Simulation summary

According to MACE-MPA-0 (machine-learned potential), TaNi2P2 in P-3m1 has an E_f of -0.65 eV per atom.
According to HSE, PtCu2Ag in Ama2 has a density of states N(E) averaged over approximately E_F ± 0.2 eV of 0.243 states/eV per atom.
At the HSE06+D3(BJ) level, PtTiS3Se in P3m1 shows an E_f of -0.65 eV per atom.
According to GGA-PBEsol, Sc3CdO in Pm-3m (remark: without LO-TO splitting) has a maximum zone-center phonon frequency (no LO-TO splitting) of 466 cm-1.